Task: estimate the CCSD(T)//ωB97X-D3(BJ) result for the gas-phase dissociative electron attachment e⁻ + IrH(PF3) → Ir(PF3)⁻ + H (remark: not checked against measurements; a ground state's spin is unsure).
Answer: thermodynamic threshold (T = 0 K) 1.41 eV

Q: What does r²SCAN give for an In atom (neighbours O at 2.14, 2.18, 2.19, 2.20, 2.27 and 2.29 Å; nearest metal Ga at 3.02 Å; 3.91 Å from the defect) at an O vacancy (charge +1; the missing O was bonded to 2 In and 1 Ga; nearest metals In at 1.9 Å, Ga at 2.2 Å, In at 2.2 Å, Zn at 3.8 Å and In at 3.9 Å) in amorphous multicomponent oxide with In, Ga and Zn cations in a mole ratio of 2:1:1 (remark: a learned potential made the glass; this form is never the stable one in HSE06)?
A: The l = 0 component of the spin population in the atom's PAW augmentation sphere is -0.001 electrons, the p-projected spin density integrated over the atomic PAW sphere is -0.001 electrons and the l = 2 spin population in the atom's PAW augmentation sphere is 0.000 electrons.